Compound	Space group	Case	Theory	Result
Ga3AlN4	P-43m	-1% biaxial strain in the (001) plane	PBEsol	volumetric mass density 5.497 g/cm^3; mean nearest-neighbour (NN) spacing 1.909 Å; minimum first-shell distance around Ga 1.941 Å; largest Ga–ligand distance in the first coordination shell 1.941 Å; strain perpendicular to the (001) plane 1.075 %
Al2NP	P3m1	-	PBE	volumetric mass density 2.691 g/cm^3; mean nearest-neighbour (NN) spacing 2.049 Å; length of lattice vector a 3.498 Å; lattice constant c 17.28 Å; average distance from the Al site to the atoms in its nearest-neighbour shell 2.126 Å